DFT (LDA) predicts that cubic perovskite cesium tantalate has a volume of 13.4 Å³ per atom.

hybrid DFT (HSE06) predicts that SrMgPd2Cd (I-4m2) has a computed band gap of 0.00 eV.

DD-r2SCANH predicts that cyclohexasulfur (sulfur) (biaxially strained by -2.25% in the (11-20) plane) has a computed smallest direct gap of 4.022 eV and a median energy of the optical transitions of 8.029 eV.

DFT (r2SCAN) gives SiF₄ (silicon tetrafluoride) (C2/c) (lattice parameters set to GeF₄ values) a computed band gap of 8.88 eV.

DFT (LDA) predicts that Sn₂Fe₂Y (I4/mmm) has a net magnetic moment of 0.98 μB per atom.

GAM predicts that AlGa₂As₂Sb (P3m1) has a bulk modulus of 48 GPa.

DFT (r2SCAN) gives TlNiSe (C2/m) a volume of 22.4 Å³ per atom.

DFT (r2SCAN) predicts that CaWS4 (P2/c) has a hole mass (harmonic mean over directions) of 0.657 m_e.